{"compound": "hexagonal La₂Rh₃Ge", "space_group": "P6₃/mmc", "system": "Al substitutional on Ge, sublattice concentration 1/6", "method": "r2SCAN meta-GGA", "a [Å]": 5.697, "unit-cell edge length c [Å]": 8.128, "⟨d⟩ from the doped site to its 6 NNs [Å]": 2.608, "relative change in volume per atom [%]": 0.120}
{"compound": "tetragonal MgLa₂Rh₃Ga₄", "space_group": "P4̄m2", "method": "r2SCAN meta-GGA", "a [Å]": 4.176, "unit-cell edge length c [Å]": 11.21, "ρ [g/cm3]": 7.558, "average nearest-neighbor distance [Å]": 2.690, "mean nearest-neighbour (NN) distance of rhodium for a coordination number of 5 [Å]": 2.592}
{"compound": "tetragonal Y₅Ru₄Ni", "space_group": "P4/mmm", "method": "r2SCAN meta-GGA", "a [Å]": 3.397, "unit-cell edge length c [Å]": 16.85, "ρ [g/cm3]": 7.750, "average nearest-neighbor distance [Å]": 2.920, "smallest interatomic separation [Å]": 2.893}
{"compound": "cubic CaMgYZn", "space_group": "F4̄3m", "method": "r2SCAN meta-GGA", "a [Å]": 7.457, "ρ [g/cm3]": 3.503, "average nearest-neighbor distance [Å]": 3.229, "smallest interatomic separation [Å]": 3.229}
{"compound": "tetragonal V₃Au₂", "space_group": "I4/mmm", "method": "r2SCAN meta-GGA", "a [Å]": 3.080, "unit-cell edge length c [Å]": 15.64}
{"compound": "hexagonal Y₆NiSn₂", "space_group": "P6̄2m", "system": "Pb substitutional on Sn, sublattice concentration 1/6", "method": "r2SCAN meta-GGA", "a [Å]": 8.530, "unit-cell edge length c [Å]": 3.916, "⟨d⟩ from the doped site to its 11 NNs [Å]": 3.414, "relative change in volume per atom [%]": 0.338}
{"compound": "tetragonal Cs₂TlVSe₄", "space_group": "I4̄2m", "system": "Pb substitutional on Tl, sublattice concentration 1/4", "method": "r2SCAN meta-GGA", "a [Å]": 8.607, "unit-cell edge length c [Å]": 7.731, "⟨d⟩ from the doped site to its 4 NNs [Å]": 2.907, "relative change in volume per atom [%]": -0.634}
{"compound": "rhombohedral ordered ZrPtGe₀.₅Si₀.₅", "space_group": "R3m", "method": "HSE06 hybrid DFT", "a [Å]": 4.327, "unit-cell edge length c [Å]": 21.20, "ρ [g/cm3]": 9.759, "average nearest-neighbor distance [Å]": 2.631, "mean nearest-neighbour (NN) distance of germanium for a coordination number of 4 [Å]": 2.666}